First-principles data

r2SCAN+U+rVV10 gives TlVO3 (Pnma) a calculated band gap of 2.5 eV.
RPBE predicts that the (101) surface of CoRhGe2 (Pmn2_1, #31) has a H adsorption energy (RPBE) of -0.25 eV, a S adsorption energy (RPBE) of -0.94 eV and a hydrogen adsorption energy minus sulfur adsorption energy calculated with the RPBE functional of 0.69 eV.
r²SCAN gives NaPd4Si4 (I422, #97) a calculated band gap of 0.0 eV.
r²SCAN gives the (100) surface of HfGe8Si3Se24 (P1, #1) (slab: large) a DFT-r2SCAN CO adsorption energy of -0.88 eV.